DFT results

SiMe3Cl adsorbed on Ge(111), with one Cl on each top Ge atom, coverage 0.80 per nm², intact / r2SCAN+rVV10 / minimum nonbonded H(ads)···Cl(surf) distance: 2.91 Å